{"compound": "titanium tungsten oxide (TiWO5)", "space_group": "Pmn21", "system": "+2.25% shear deformation between [010] and [100]", "method": "PBE", "energy relative to the unstrained cell [meV/atom]": 1.161, "shear stress [GPa]": 1.220}
{"compound": "AgRbGeF6", "space_group": "P3m1", "system": "-0.8% [0001] uniaxial strain", "method": "LDA", "remark": "doubtful: it relaxed to a cell whose proportions differ from the given one's by over 8%", "energy relative to the unstrained cell [meV/atom]": 0.066, "uniaxial stress, positive in tension [GPa]": -0.223}
{"compound": "ordered Hf0.25Ti0.75Si2", "space_group": "C222", "system": "(001) plane strained biaxially by -1%", "method": "SevenNet-l3i5 (machine-learned potential)", "energy relative to the unstrained cell [meV/atom]": 2.693, "mean in-plane stress, positive in tension [GPa]": -2.983}
{"compound": "2H-WSe2", "space_group": "P63/mmc", "system": "+2% biaxial strain in the (0001) plane, other dimensions held", "method": "PET-OMat-S+D3(BJ) (machine-learned potential)", "energy relative to the unstrained cell [meV/atom]": 11.11, "mean in-plane stress, positive in tension [GPa]": 4.261}